First-principles data

When AlN with 33.3% cation-site Sc doping in the layered-hexagonal (h-BN-type) phase, layers held planar (in-plane lattice fixed to that of wurtzite (0001) at -3% biaxial strain, one Al32Sc16N48 special quasirandom structure) is calculated with r²SCAN+rVV10, the mean atomic charge of Al from Bader analysis is 2.52 e, the mean atomic charge of Sc from Bader analysis is 1.83 e and the mean atomic charge of N from Bader analysis is -2.29 e.
When substitutional Ru at a site 5.2 Å below the Mo(111) surface is calculated with r²SCAN+rVV10 on rescaled rev-vdW-DF2 geometries (remark: the same calculation in rev-vdW-DF2 missed its lab check on pure metals), the formation energy of substitutional Ru on the Mo site (referenced to the elemental solids) is 0.57 eV.
We ran r2SCAN on an O atom (bonded to 2 In, 1 Ga and 1 Zn; 3.90 Å from the defect) at an O vacancy (charge 0; the missing O was bonded to 2 Ga and 1 Zn; nearest metals Ga at 1.4 Å, Zn at 1.4 Å, Ga at 2.1 Å, Zn at 3.5 Å and Zn at 3.6 Å) in amorphous InGaZnO4 (cooled at 3 K/ps) (remark: such values missed their lab check; a learned potential made the glass) and found that its C_Q (e²qQ/h) of ¹⁷O is -2.49 MHz and its asymmetry parameter of the nuclear quadrupole interaction is 0.68.
When the reaction Ru(cyclo[CCHCHCHCHCH])(chd)* → Ru(chd)* + cyclo[CCHCHCHCHCH]* on Ru/Si-terminated CsCl-type RuSi(110) (chd: 1,3-cyclohexadiene) is calculated with optB88-vdW//rev-vdW-DF2 (remark: the same calculation in rev-vdW-DF2 missed its lab check), the Ea from the adsorbed reactant is 0.76 eV.